First-principles data

AgAsF$_{4}$ (space group Cmmm) was studied in PET-MAD-S 1.6 (machine-learned potential), where its ΔE$_{f}$ equals -1.69 eV per atom.